Calculated properties

rhombohedral GaBiS2 in R-3m; HSE; calculated band-gap energy: 0.00 eV
(110) tetragonal Ag4Cu surface in P4/mmm, thickness t = 8.0 Å; HSE; calculated band-gap energy: 0.00 eV
Rh5NiIn6 in P2/m, (001) surface, 20.5 Å film; GGA-PBEsol; calculated band-gap energy: 0.00 eV
Sb2Se3 in P21/m, (010) surface, 8.0 Å film; GGA-PBEsol; calculated band-gap energy: 1.00 eV; vs lab value: bulk Sb2Se3 (phase not stated): band gap 1.2 eV (direct, approximate)
monoclinic In4Sb4SeS3 in Cm; TPSSh; calculated band-gap energy: 1.43 eV
(101) tetragonal Y5NiAu4 surface in P4/mmm, thickness t = 10.3 Å; HISS; calculated band-gap energy: 0.00 eV
rhombohedral MgGa2O4 in R3m; DD-RSH-CAM; calculated band-gap energy: 6.12 eV
(10-10) rhombohedral BaAuO2 surface in R-3m, thickness t = 10.9 Å; GGA-PBEsol; calculated band-gap energy: 0.00 eV